DFT results

Formula; Space group; Method; Remark; Mixing enthalpy with respect to F-43m BP and F-43m AlP [meV per atom]
AlB3P4; P-43m; DFT (PBE); doubtful: it includes the strain energy of another functional's geometry; 257.1
AlBP2; P-4m2, #115; WC; doubtful: the cell and its end members may not have kept one structure; 260.1